Simulation summary

* ordered Mg0.5Cd0.5Se (space group P-4m2): RPA@r²SCAN mixing enthalpy with respect to F-43m CdSe and F-43m MgSe 5.593 meV atom⁻¹